compound, case, method, remark, lower end of the Ir–Ir bond-length range [Å], largest bonded Ir–Ir distance [Å], interatomic distance of the Ir-C bond (substrate to adsorbate) [Å]
bare Ir(111) surface, "surface Ir atom (bonded to 9 Ir, and to C of the adsorbate; 0.2 Å above the adsorbate-free surface's top heavy atom) beside the adsorbed product of the step W(CO)6 → W(CO)5* + CO*, coverage 0.98 per nm²", r²SCAN+rVV10, the product may have lower forms, 2.70, 2.84, 1.84